Calculated properties

According to DFT (PBEsol), B11 TiAg in P4/nmm has a cell parameter a of 2.872 Å, a unit cell dimension c of 8.040 Å, a density ρ of 7.800 g/cm^3, an average nearest-neighbor distance of 2.819 Å, a shortest center-to-vertex distance in the Ti coordination polyhedron of 2.766 Å and a maximum first-shell Ti–neighbour separation r<sub>max</sub> of 2.893 Å. As measured, it has a = 4.11 Å (tP4).

At the DFT (PBEsol) level, InGaAlP<sub>3</sub> in #156 (+1.5% biaxial strain in the (11-20) plane) shows a cell parameter a of 3.990 Å, a unit cell dimension c of 19.70 Å, a density ρ of 3.768 g/cm^3, an average nearest-neighbor distance of 2.403 Å, a shortest center-to-vertex distance in the Ga coordination polyhedron of 2.369 Å and a maximum first-shell Ga–neighbour separation r<sub>max</sub> of 2.431 Å.